Crystal; Space group; Case; Method; Remark; Result
molybdenum mononitride; Pnma; bismuth-for-nitrogen substitution, element-rich limits at μi = μi(pure element) or where a vacancy formation energy reaches zero, other compounds neglected; optB86b-vdW on r2SCAN geometries; "not checked against measurements; the perfect host can distort, which makes this less sure"; "solution energy of Bi under Mo-rich conditions, relative to bulk Bi 9.62 eV; solution energy of Bi under N-rich conditions, relative to bulk Bi 10.69 eV"
Y-doped tetragonal (P42/nmc) Hf0.75Zr0.25O2 with Y on 12.5% of cation sites and compensating vacancies on 3.12% of O sites; -; σ = 0, single SQS configuration, Hf21Zr7Y4O62; HSE; not checked against measurements; "short lattice constant of the pseudocubic cell 5.105 Å; pseudocubic lattice parameter bpc, with apc ≤ bpc ≤ cpc 5.108 Å; long-axis lattice parameter of the pseudocubic cell 5.137 Å"
amorphous In-Ga-Zn oxide (In:Ga:Zn = 3:1:2); -; "In atom (bonded to 6 O; 3.83 Å from the defect) at an O vacancy holding one H (charge -1; as H on metal; the missing O was bonded to 1 In and 2 Zn; nearest metals Zn at 1.8 Å, In at 1.9 Å, Zn at 1.9 Å, In at 3.1 Å and Ga at 3.5 Å)"; LAK on r2SCAN geometries; "such values missed their lab check, which had only other elements; a learned potential made the glass; it may ionize in a larger cell; metals trap two of the electrons, and in HSE06 such forms are almost never as stable as charge +1"; C_Q(¹¹⁵In) -201 MHz
amorphous In-Ga-Zn oxide (In:Ga:Zn = 10:1:1); -; "O atom (bonded to 4 In; to 3 In and 1 Ga without the defect; 3.35 Å from the defect) at an O vacancy (charge 0; the missing O was bonded to 3 In and 1 Ga; nearest metals Ga at 1.5 Å, In at 2.2 Å, In at 2.2 Å, In at 2.8 Å and In at 3.6 Å)"; HSE06 on r2SCAN geometries; "such values missed their lab check; a learned potential made the glass; the structure isn't a minimum in HSE06; includes a lasting rearrangement of the glass"; nuclear quadrupole coupling constant C_Q of ¹⁷O 2.29 MHz